Simulation summary

SCAN predicts that a sheet of Pt3S2Te2Se2 (remark: doubtful: it includes the strain energy of another functional's geometry) has an enthalpy of mixing from the two-dimensional end members Pt3S2Se4 and Pt3S2Te4 of the same structure type of 8.711 meV atom⁻¹.